According to transition-state theory on HSE06-D3(BJ)//r2SCAN+rVV10, bis(ethylcyclopentadienyl)ruthenium adsorbed on a full inhibitor layer of (tert-butyl)(dimethylamino)dimethylsilane (bound by SiMe2(tBu)(NMe2) + H* → SiC6H15* + C2H7N; 0.7 per nm²) on amorphous SiO2 with a methylated surface, used as a model of SiOCH, having 2.8 Si-CH3 and 1.4 OH per square nanometer (1.45 nm² cell) (remark: not checked against measurements; one patch of a glass that a learned potential made; the slab may have a lower form; with estimated vibrations) has an Arrhenius E_des for intact molecular desorption at 250 °C of 0.80 eV, a lg(k_des/s⁻¹), molecular desorption, T = 150 °C of 8.6, a lg(k_des/s⁻¹), molecular desorption, T = 250 °C of 10.5 and a lg(k_des/s⁻¹), molecular desorption, T = 350 °C of 11.7.